First-principles data

1. Hg$_3$MgSTe$_3$ [Amm2, no. 38]: r²SCAN (remark: without LO-TO splitting) highest Γ-point phonon frequency 269 1/cm
2. intermetallic NbPd$_3$ [Fmmm, no. 69]: HSE06 theoretical bandgap 0.0 eV
3. intermetallic Y$_2$Ru$_3$Pt [R-3m, no. 166]: PBEsol lowest optical phonon frequency at Γ (imaginary shown as negative) 91.60 1/cm
4. magnesium mercury zinc telluride MgHgZn$_2$Te$_4$ [I-42m, no. 121]: PET-OMat-S+D3(BJ) (machine-learned potential) (remark: without LO-TO splitting) highest Γ-point phonon frequency 278 1/cm
5. copper scandium telluride CuScTe$_2$ [I-42d, no. 122]: r²SCAN lowest optical phonon frequency at Γ (imaginary shown as negative) 50.01 1/cm
6. intermetallic W$_3$Zn$_2$CdAl$_6$ [Fmmm, no. 69]: PET-OMat-S (machine-learned potential) arithmetic mean of the Voigt and Reuss shear moduli 102.0 GPa, VRH Young's modulus 246.9 GPa, maximum phonon frequency at Γ (simulation cell) 381.9 1/cm, mixing energy relative to WZnAl$_2$ and WCdAl$_2$ in the I4/mmm structure 11.29 meV per atom, polycrystalline Poisson's ratio ν (Hill average) 0.210, polycrystalline longitudinal sound velocity 5.710 km/s
7. cesium cadmium arsenide CsCd$_4$As$_3$ [P4/mmm, no. 123]: PET-OMAD-S (machine-learned potential) E$_f$ -0.2 eV atom⁻¹
8. germanium phosphide (GeP) [R3m, no. 160]: LDA near-Fermi-level density of states (DOS, window half-width ≈ 0.2 eV) 0.060 states/eV per atom
9. BiCaO$_6$SbSr [R3, no. 146]: r²SCAN ⟨ε$_∞$⟩ 4.562, mean long-wavelength refractive index 2.136, optical birefringence (extraordinary minus ordinary) -0.093
10. AlB$_2$Ga$_2$P$_5$ [Cm, no. 8]: LDA average volume per atom 16 Å³ per atom
11. AsCdGe$_2$MgP$_3$ [P1, no. 1]: HSE06 average volume per atom 23 Å³ per atom
12. intermetallic YNiMnZn [R3m, no. 160]: PBEsol near-Fermi-level density of states (DOS, window half-width ≈ 0.2 eV) 0.680 states/eV per atom, Fermi velocity averaged over the Fermi surface 2.822 10⁵ m/s, spin polarization P close to the Fermi level -20.59 %, arithmetic mean of the Voigt and Reuss shear moduli 36.99 GPa, VRH Young's modulus 96.99 GPa, c$_{11}$ 176.3 GPa
13. tantalum hafnium carbide Ta$_3$HfC$_4$ [Pmmm, no. 47]: PBEsol average volume per atom 11 Å³ per atom
14. magnesium oxide (MgO) [P4$_2$/mnm, no. 136]: r2SCAN+rVV10 theoretical minimum direct band gap 4.109 eV [observed: MgO (magnesia, Fm-3m): band gap = 7.8 eV]
15. Ir5Ru3 [P4/mmm]: HSE06 lowest optical phonon frequency at Γ (imaginary shown as negative) 79.40 1/cm
16. Cd$_3$SeTe$_3$Zn [R3m, no. 160], ε$_{biax}$ = -2.25% in the (10-10) plane: HSE06 theoretical bandgap 1.3 eV
17. magnesium fluoride (MgF$_2$) [Pa-3, no. 205]: HSE06+BSE binding energy E$_{bind}$ of the lowest momentum-direct exciton 1.474 eV, E$_{opt}$ (first bright exciton) 7.964 eV, refractive index at 589 nm including excitonic effects 1.455 [observed: MgF2 (P42/mnm): refractive index = 1.378 (293 K)]
18. intermetallic Ti$_4$CoIrAl$_4$ [P-1, no. 2]: LDA net magnetic moment μ 0.0 μB/atom
19. Cl$_2$PtTe [P2$_1$/m, no. 11]: r2SCAN+rVV10 hole conductivity effective mass (directional harmonic mean) 1.036 m₀
20. HfZn2Ga [F222]: RPA@r2SCAN (remark: doubtful: the cell and its end members may not have kept one structure) mixing energy relative to HfGa$_3$ and HfZn$_3$ in the I4/mmm structure 73.00 meV per atom
21. ordered AlP$_{0.6}$Sb$_{0.4}$ [Imm2, no. 44]: r²SCAN crystal density 3.298 g/cc, average nearest-neighbour interatomic distance 2.426 Å, lattice parameter along the a axis 4.062 Å, b 20.44 Å, c lattice constant 5.715 Å, avg. NN distance at the Al site (4 neighbors) 2.495 Å
22. InGaAlN3 [Cm], +0.8% biaxial strain in the (010) plane: LDA theoretical bandgap 1.3 eV
23. S$_2$Se$_3$TeZn$_6$ [P3m1, no. 156]: PBEsol c$_{33}$ 126.9 GPa, c$_{44}$ 23.44 GPa, polycrystalline Poisson's ratio ν (Hill average) 0.308, polycrystalline longitudinal sound velocity 4.484 km/s, speed of sound (shear waves, polycrystal) 2.362 km/s, Debye temperature from elastic constants 279.9 K
24. strontium bismuth oxide Sr$_4$Bi$_2$O [I4/mmm, no. 139]: PBEsol average volume per atom 31 Å³ per atom
25. orthorhombic ruthenium diboride: r²SCAN E$_f$ -0.3 eV atom⁻¹
26. CuNi2InSb [P3m1]: MS-PBEl theoretical bandgap 0.0 eV
27. intermetallic Ba$_2$NiZn [R3m, no. 160]: PBEsol bulk modulus B 18 GPa
28. D022 TaAl3 [I4/mmm]: PBEsol+SOC (remark: without LO-TO splitting) highest Γ-point phonon frequency 360 1/cm
29. Ca6Ge2O [Fm-3m], on the lattice of Ca6Sn2O: SG4 (remark: without LO-TO splitting) highest Γ-point phonon frequency 309 1/cm
30. AlH$_2$I$_5$ [P1, no. 1]: r2SCAN+D3(BJ) electron effective mass m* 1.19 m₀
31. intermetallic Hf$_2$Co$_3$Al [R-3m, no. 166]: PBEsol c$_{33}$ 317.6 GPa, c$_{44}$ 65.19 GPa, polycrystalline Poisson's ratio ν (Hill average) 0.292, polycrystalline longitudinal sound velocity 5.225 km/s, speed of sound (shear waves, polycrystal) 2.832 km/s, Debye temperature from elastic constants 393.4 K
32. PdS$_3$Si [C2/m, no. 12], uniaxial strain ε = -2.25% along [010]: r2SCAN+rVV10 average volume per atom 21 Å³ per atom